First-principles data

| Formula | Symmetry | System | Functional | Band gap of the bands used, in HSE06 with spin-orbit coupling [eV] |
|---|---|---|---|---|
| ZnSb2 | Pna21 | temperature: 900, bands: hse06, carriers: electrons, doping: 19 | r2SCAN's bands fitted to HSE06's (with spin-orbit coupling) | 1.16 |